First-principles data

The (F_i + Nb_Hf) complex in monoclinic hafnium(IV) oxide in P2_1/c (charge +1, spin 1/2, about C1 symmetry, nucleus: O with 3 Hf at 2.06 to 2.15 Å and 1 O at 2.23 Å, 2.23 Å from the atom with the most spin) was studied in r2SCAN on HSE06 geometries (remark: in a test radical the isotropic part was over 25% off the all-electron value), where its isotropic hyperfine interaction with the oxygen-17 nucleus equals -57.8 MHz and its A_dip(¹⁷O) (A∥ = A_iso + 2A_dip) equals -34.5 MHz.
Within DD-PBE0 on HSE06 geometries, the (Ti_Zr + Si_Zr) complex in m-zirconium(IV) oxide (charge +1, spin 1/2, about C1 symmetry, nucleus: O with 1 Si at 1.67 Å and 2 Zr at 2.46 to 2.64 Å, 2.14 Å from the atom with the most spin) (remark: a lower, rearranged state exists) is found to have an isotropic hyperfine interaction with the oxygen-17 nucleus of -69.9 MHz, an A_dip(¹⁷O) (A∥ = A_iso + 2A_dip) of -66.8 MHz, a ¹⁷O quadrupolar coupling constant CQ of 6.69 MHz and a spin-up minus spin-down electron count in the atom's Voronoi cell of 0.406 electrons.